DFT results

r2SCAN gives AuLa$_2$Pt (space group R3m) a ΔH$_f$ of -1.0 eV/atom.